Task: estimate the ωB97M-V//r²SCAN+rVV10 result for the reaction O-H* + O-Ni(iPr-amd)* → (O)2Ni* + HiPr-amd (later ligand exchange; following O-H* + Ni(iPr-amd)2 → O-Ni(iPr-amd)* + HiPr-amd; the grafted Ni is bonded to one O of the surface; iPr-amd = N,N'-diisopropylacetamidinato) on amorphous SiO2 with 4.1 OH per nm² (1.45 nm² cell) (remark: r2SCAN+rVV10 missed its lab check on barriers; may be largely strain; one patch of a glass that a learned potential made).
Answer: activation barrier 0.19 eV, reverse barrier (from the adsorbed products) 0.73 eV and overall barrier (largest rise from any state to a later one, desorption included) 2.67 eV

Q: What does HSE06-D3(BJ)//r²SCAN+rVV10 give for the reaction N-H* + Ta(NtBu)(NMe2)3 → N-Ta(NtBu)(NMe2)2* + HNMe2 (first ligand exchange) on (0001) face of β-Si3N4 bearing 6.0 NH2 and 6.0 NH per 100 Å² (1.50 nm² supercell) (remark: r2SCAN+rVV10 missed its lab check on barriers)?
A: The activation barrier (from the adsorbed state) is 0.77 eV, the transition-state energy (relative to the separated reactants) is -0.21 eV, the reverse barrier (from the adsorbed products) is 0.64 eV and the overall barrier (largest rise from any state to a later one, desorption included) is 0.77 eV.

Task: estimate the HSE06-D3(BJ)//r²SCAN+rVV10 result for the reaction Ga(CH3)3(g) → Ga(CH3)2* + CH3* (dissociative adsorption) at the two atoms of one dimer (bare As and bare As) on clean InAs(001)-β2(2×4) (the dimer is a top one, 2.96 nm² cell) (remark: r2SCAN+rVV10 missed its lab check on barriers).
Answer: activation barrier (from the adsorbed state) 1.31 eV, transition-state energy (relative to the separated reactants) 0.47 eV, reverse barrier 1.99 eV and overall barrier (largest rise from any state to a later one) 1.31 eV

Task: estimate the RPBE//r²SCAN+rVV10 result for the etch step (*Ge)2(*GeH)Ge(OH) + H2O(g) → (*Ge)2Ge(OH)2 + *GeH2 (H2O breaking the Ge-Ge dimer bond) on OH/H-terminated Ge(100)-(2×1) (one of each per dimer, all OH on one side of the row) (at the Ge initially bonded to O at 1.80 Å and to Ge at 2.44, 2.45 and 2.51 Å, breaking its 2.51 Å bond, 1.28 nm² cell) (remark: r2SCAN+rVV10 missed its lab check on barriers).
Answer: activation barrier (from the adsorbed state) 1.34 eV, transition-state energy (relative to the separated reactants) 1.04 eV and reverse barrier 0.63 eV

Q: What does r²SCAN+rVV10 give for the reaction O-H* + VOCl3 → O-VOCl2* + HCl (first ligand exchange) on hydroxyl-covered α-Al2O3(0001) surface bearing 15.3 bridging OH groups nm⁻² (1.37 nm² surface cell) (remark: this method missed its lab check on barriers; a higher saddle may lie on the way; the saddle covers only a later part of the step)?
A: The activation barrier (from the start of the path) is 0.29 eV and the transition-state energy (relative to the separated reactants) is -0.69 eV.

Q: What does HSE06-D3(BJ)//r²SCAN+rVV10 with a CCSD(T) cluster correction give for the reaction CH3* → CH2* + H* (decomposition of an adsorbed fragment; the group's H moves to a surface C atom that is bonded to its site) at two bonded surface atoms (C-CH3 and bare C) on otherwise H-covered diamond(110) (1.07 nm² cell) (remark: r2SCAN+rVV10 missed its lab check on barriers)?
A: The activation barrier is 1.75 eV and the reverse barrier is 1.85 eV.

Q: What does ωB97M-V//r²SCAN+rVV10 give for the reaction N2H4(g) + H* → N2H3* + H2(g) (exchange with a surface group; the molecule's H atom bonds to the surface group's H atom, and the rest of the molecule stays on the surface) at a surface Ga atom on H-covered (0001) surface of GaN (H coverage of 3/4 monolayer, surface supercell of 1.05 nm²) (remark: not checked against measurements)?
A: The activation barrier (from an intermediate) is 2.03 eV, the transition-state energy (relative to the separated reactants) is -0.32 eV and the reverse barrier (from an intermediate) is 1.26 eV.

Task: estimate the rev-vdW-DF2//r²SCAN+rVV10 result for the ligand transfer F* + CCl4 → Cl* + CFCl3, which hands Cl to the added Zr atom (originally bonded to 6 F) on β-ZrF4(100) with one ZrF4 adunit (1.54 nm² surface cell) (remark: r2SCAN+rVV10 missed its lab check on barriers; the saddle may be that of another motion).
Answer: activation barrier (from the adsorbed state) 0.51 eV, transition-state energy (relative to the separated reactants) 0.22 eV, reverse barrier (from the adsorbed products) 0.22 eV and overall barrier (largest rise from any state to a later one, desorption included) 0.60 eV